InGaZnO₄ quenched into the amorphous state at 3 K ps⁻¹, O atom (bonded to 3 In and 1 Ga; 3.96 Å from the defect) at interstitial H (charge -1; as H on metal; nearest metals Zn at 1.6 Å, Zn at 1.9 Å, In at 2.5 Å, Zn at 2.7 Å and In at 2.8 Å)
functional: r²SCAN
remark: not checked against measurements; a learned potential made the glass; usually not the lowest form at this charge; includes a lasting rearrangement of the glass; without the cell's charged background, about 0.2 eV higher per unit of positive charge; with the core hole its sign may differ
initial-state O 1s binding-energy shift (relative to its element's mean in the defect-free film): 0.38 eV
initial-state O 1s binding-energy shift (relative to the same atom without the defect): -0.17 eV